First-principles data

Within r²SCAN, tetragonal Zn$_4$Pd$_{15}$Mn (space group P4/mmm, #123) is found to have a magnetic moment at the Mn site of 4.14 Bohr magnetons.